DFT results

Within r²SCAN+rVV10, the reaction Si-O + HBr → Si-Br + H-O of one molecule with one Si-O bond in amorphous Si4O5N2 (at one 1.64 Å bond picked as typical, with the attacked Si bonded to 3 O and 1 N, and the leaving O to 2 Si at an angle of 117° to the bond, at the transition state) (remark: a learned potential made the glass) is found to have a q_Bader(attacked Si) of 3.18 e, a partial charge (Bader) on the leaving O of -1.57 e, a Bader effective charge of the Br atom originating from the molecule of -0.58 e and a net Bader charge on the transferring H of 0.59 e.
Within r²SCAN+rVV10, the reaction Si-O + CH3OH → Si-OCH3 + H-O of one molecule with one Si-O bond in hybrid organosilica glass (SiCOH) with CH₂ substituted for one in four bridging oxygens (simulation cell Si₃₂C₁₆O₄₈H₃₂) (product state for one 1.63 Å Si–O bond chosen for a low-energy transition state, attacked Si bonded to 4 O, leaving O bonded to 2 Si with a bond angle of 134°) (remark: the glass is a bond-switching model) is found to have a q_Bader(attacked Si) of 3.25 e, a partial charge (Bader) on the leaving O of -1.52 e, a Bader effective charge of the O atom originating from the molecule of -1.39 e and a net Bader charge on the transferring H of 0.69 e.
The reaction Si-O + CH3OH → Si-OCH3 + H-O of one molecule with one Si-O bond in organosilicate glass (SiCOH) with one methyl group to three Si (modelled as Si30C10O55H30) (at one 1.63 Å bond picked for a low product, with the attacked Si bonded to 3 O and 1 C, and the leaving O to 2 Si at an angle of 151° to the bond, with the molecule beside it, before it reacts) was studied in r²SCAN+rVV10 (remark: the glass is a bond-switching model), where its q_Bader(attacked Si) equals 3.14 e, its partial charge (Bader) on the leaving O equals -1.65 e, its Bader effective charge of the O atom originating from the molecule equals -1.20 e and its net Bader charge on the transferring H equals 0.63 e.
Within r²SCAN+rVV10, the reaction Si-H + HBr → Si-Br + H2 of one molecule with one Si-H bond in silicon-rich hydrogenated amorphous silicon nitride (SiN:H) with 13% H (modelled as Si52N56H16) (at one 1.49 Å bond picked as typical, with the attacked Si bonded to 2 H and 2 N, and the leaving H to 1 Si, in the product) (remark: the glass is a bond-switching model) is found to have a q_Bader(attacked Si) of 2.90 e and a Bader effective charge of the Br atom originating from the molecule of -0.70 e.
The reaction Si-Si + HBr → Si-Br + H-Si of one molecule with one Si-Si bond in hydrogenated amorphous silicon, with 10% H (modelled as H12Si108) (at one 2.31 Å bond picked as typical, with the attacked Si bonded to 4 Si, and the leaving Si to 4 Si at angles of 100°, 103° and 109° to the bond, before the molecule comes) was studied in r²SCAN+rVV10 (remark: a learned potential made the glass), where its q_Bader(attacked Si) equals 0.04 e and its partial charge (Bader) on the leaving Si equals 0.01 e.
Within r²SCAN+rVV10, the reaction Si-C + H2S → Si-SH + H-C of one molecule with one Si-C bond in H-free a-SiO_xC_y with 9 at.% C (cell composition Si₄₂C₁₀O₆₄) (at one 1.88 Å bond picked as typical, with the attacked Si bonded to 2 O and 2 C, and the leaving C to 4 Si at angles of 87°, 109° and 139° to the bond, at the transition state) (remark: the glass is a bond-switching model) is found to have a q_Bader(attacked Si) of 2.90 e, a partial charge (Bader) on the leaving C of -2.47 e, a Bader effective charge of the S atom originating from the molecule of -0.43 e and a net Bader charge on the transferring H of 0.22 e.
The reaction Si-C + HBr → Si-Br + H-C of one molecule with one Si-C bond in hydrogenated amorphous silicon carbide (SiC:H) with 42% H (modelled as Si40C44H60) (at one 1.88 Å bond picked for a low transition state, with the attacked Si bonded to 3 C and 1 Si, and the leaving C to 2 H and 2 Si at angles of 111°, 111° and 112° to the bond, with the molecule beside it, before it reacts) was studied in r²SCAN+rVV10 (remark: the glass is a bond-switching model), where its q_Bader(attacked Si) equals 2.10 e, its partial charge (Bader) on the leaving C equals -1.38 e, its Bader effective charge of the Br atom originating from the molecule equals -0.24 e and its net Bader charge on the transferring H equals 0.20 e.
The reaction Si-O + HCl → Si-Cl + H-O of one molecule with one Si-O bond in densified SiO₂ glass (one typical site, d(Si–O) = 1.62 Å, ∠Si–O–Si = 137°, attacked Si coordination 4 O, leaving O coordination 2 Si, molecule not yet present) was studied in r²SCAN+rVV10 (remark: the glass is a bond-switching model), where its q_Bader(attacked Si) equals 3.27 e and its partial charge (Bader) on the leaving O equals -1.63 e.
Within r²SCAN+rVV10, the reaction Si-O + NH3 → Si-NH2 + H-O of one molecule with one Si-O bond in Y₂Si₂O₇ with an amorphous structure (at a typical 1.64 Å Si–O bond (attacked Si with CN = 4 to O, leaving O bound to 1 Si + 2 Y, angles 121° and 128° to the bond), initial state with the molecule next to it) (remark: a learned potential made the glass; other bonds change too) is found to have a q_Bader(attacked Si) of 3.20 e, a partial charge (Bader) on the leaving O of -1.56 e, a Bader effective charge of the N atom originating from the molecule of -1.34 e and a net Bader charge on the transferring H of 0.44 e.
Within r²SCAN+rVV10, the reaction Si-O + HCl → Si-Cl + H-O of one molecule with one Si-O bond in amorphous SiOCN containing 11 atomic percent hydrogen (modeled as Si₄₀O₄₀N₁₈C₁₀H₁₄) (at one 1.63 Å bond picked for a low transition state and for a low product, with the attacked Si bonded to 4 O, and the leaving O to 2 Si at an angle of 144° to the bond, with the molecule beside it, before it reacts) (remark: the glass is a bond-switching model) is found to have a q_Bader(attacked Si) of 3.26 e, a partial charge (Bader) on the leaving O of -1.63 e, a Bader effective charge of the Cl atom originating from the molecule of -0.36 e and a net Bader charge on the transferring H of 0.35 e.